Crystal, Space group, System, Theory, Remark, Result
ThGa2, I41/amd, electron transport, r2SCAN + spin-orbit coupling, "The undoped crystal's own electrons and holes change the coefficient by 10 μV/K or more up to 10²⁰ per cm³ at 300 K, up to 10²¹ at 600 K and up to 10²¹ at 900 K, and the second set's often at heavier doping and lower temperature too. Those values, of which some even have their sign reversed, hang on the overlap, and on giving electrons and holes the same relaxation time. r2SCAN can close a real gap. HSE06 gives these bands no gap", (S²σ/τ)_max at T = 300 K subject to abs(S) ≥ 100 μV/K 60 ×10¹⁰ W/(m K² s)
MgGa2SnO6, R3, -, DFT (r2SCAN), -, stiffness coefficient c11 346 GPa; stiffness coefficient c12 155 GPa; stiffness coefficient c13 110 GPa; stiffness coefficient c33 308 GPa; stiffness coefficient c44 79.7 GPa; stiffness coefficient c14 17.7 GPa